Simulation summary

| formula | space group | system | theory | remark | result |
|---|---|---|---|---|---|
| near-interface oxygen vacancy in a-HfO2/a-SiO2 | - | 1.2 Å into the amorphous HfO2 from interface 1, total charge +2, reaction: H in the O vacancy + H on a nearby anion → the vacancy + H2 | r2SCAN + transition-state theory with a kT/h prefactor | one path at one site in one model; an end point may not be fully relaxed; may include a change elsewhere in the stack; not checked against measurements | log10(k_rev/s⁻¹) with zero-point energy correction at 125 °C 2.8; log10(k_rev/s⁻¹) with zero-point energy correction at 400 °C 7.2 |
| GaInO4Zn | P2/m, #10 | Si_Ga–N_O center, Ga and Zn ordered in rows, charge 0, C1 symmetry, local vibrational mode: the highest of 4, shared by the defect's N and Si | HSE06 at r2SCAN's lattice | its lab check passed, but had no case like this | harmonic wavenumber 916 cm⁻¹ |